First-principles data

Q: What does vdW-DF3-opt1 give for rhombohedral Te$_2$TlY (R3m, no. 160)?
A: The elastic tensor component C$_{13}$ is 25.32 GPa, the elastic tensor component C$_{33}$ is 65.66 GPa, the elastic tensor component C$_{44}$ is 21.73 GPa, the Voigt-Reuss-Hill Poisson ratio ν$_{VRH}$ is 0.278, the longitudinal sound speed in the polycrystalline material is 2.986 km s⁻¹ and the polycrystalline transverse sound velocity is 1.657 km s⁻¹.